Task: estimate the LAK on r2SCAN geometries result for a Zn atom (bonded to 4 O; 2.61 Å from the defect) at interstitial H (charge +1; as a hydroxyl; nearest metals Ga at 2.3 Å, Ga at 2.5 Å, Zn at 2.6 Å, In at 2.7 Å and Zn at 3.2 Å) in amorphous In-Ga-Zn oxide (In:Ga:Zn = 2:2:1) (remark: such values missed their lab check; a learned potential made the glass).
Answer: electric quadrupole interaction constant C_Q(⁶⁷Zn) -22.1 MHz

Q: What does CCSD(T)//ωB97X-D3(BJ) give for gaseous AlH(SH) (name: hydrido(sulfanyl)aluminium) (remark: not checked against measurements)?
A: The vertical ionization potential is 7.93 eV, the adiabatic ionization energy is 7.13 eV, the vertical electron affinity is 1.16 eV, the EA (adiabatic) is 1.56 eV and the vertical photodetachment energy of the anion is 1.88 eV.

Q: What does r2SCAN+rVV10 give for an inhibitor layer of hexanethiol (bound by HexSH → C6H13S* + ½ H2) on clean Ru(0001) surface (1.57 nm² cell) (remark: this method missed its lab check on layers' densities and losses)?
A: The full-layer coverage, until sites run out or further molecules gain over 2.0 eV less than the first is 5.7 molecules per nm².

Q: What does harmonic transition-state theory on optB88-vdW//rev-vdW-DF2 give for the decomposition of surface-bound SiHN(CH3)2 to surface-bound N(CH3)2 and SiH on silicon-terminated NiSi2(111) (remark: the same calculation in rev-vdW-DF2 missed its lab check on barriers)?
A: The log10(kf/s⁻¹) at 200 °C is 9.4, the log10(kf/s⁻¹) at 300 °C is 10.1, the log10(kf/s⁻¹) at 400 °C is 10.6 and the log10 kb (s⁻¹ per site, unit coverages) at 300 °C is 8.3.

Task: estimate the r2SCAN+rVV10//rev-vdW-DF2 result for solid Pd(C8H8NO)2 (C8H8NO has SMILES CC([O-])=Cc1ccccn1) (molecular crystal, space group P21/c, 2 formula units per primitive cell) (remark: the same calculation in rev-vdW-DF2 missed its lab check on differences between like compounds).
Answer: static-lattice sublimation energy 160.9 kJ mol⁻¹ and latent heat of sublimation at 298 K 157.1 kJ mol⁻¹

Task: estimate the HSE06 on r2SCAN geometries result for an In atom (bonded to 4 O at 2.02 to 2.18 Å) in InGaZnO4 quenched into the amorphous state at 3 K ps⁻¹ (defect-free, quenched sample 2) (remark: such values missed their lab check, which had only other elements; a learned potential made the glass).
Answer: ¹¹⁵In NQCC (C_Q) -434 MHz

Q: What does HSE06 give for a substitutional nitrogen impurity (N_O) in an amorphous oxide of In and Zn in the atomic ratio 1:1 (at an O site originally bonded to In at 2.08 Å, In at 2.12 Å, In at 2.15 Å, Fermi level at the conduction band minimum, against ½N2 and ½O2) (remark: a learned potential made the glass; not checked against measurements, and a related check on crystals missed; a single hole may be bound too weakly; one site in one model; may include the glass's own relaxation)?
A: The charged-state formation energy (q = 0) is 4.46 eV.

Task: estimate the RPBE//rev-vdW-DF2 result for TiCl3(ads) on TiN(100) with N/Ti termination (remark: the same calculation in rev-vdW-DF2 missed its lab check).
Answer: adsorption energy E_ads (negative = bound) -1.82 eV and formation energy E_f with respect to solid titanium and gaseous HCl and H2 -4.65 eV